Within DFT-r2SCAN, hcp-Ru STGB (11-21)[1-100] with Pd solute (solute on the Ru site 0.7 Å away from the interface plane, boundary area of 0.84 nm² per solute atom) (remark: this method missed its lab check) is found to have a segregation energy from substitutional solution in bulk ruthenium (negative when the solute is bound) of -0.27 eV.